Simulation summary

formula, symmetry, system, functional, remark, result
monoclinic HfO2, P21/c, "Al on Hf's site next to Si on Hf's site, charge -1, atom: Al with 6 O at 1.85 to 2.01 Å, part of the defect", HSE06 ΔSCF on r2SCAN geometries, "such values missed their lab check, which had only other elements", ΔEB(Al 2p) relative to Al_Hf (q = -1) -0.20 eV
single Cr atom on free-standing monolayer 1H-MoSe2 with one Se of the top layer substituted by O, -, at the saddle point for penetration through the sheet, r2SCAN+rVV10, -, minimum Cr–Mo distance 2.40 Å; E_def(sheet) 5.32 eV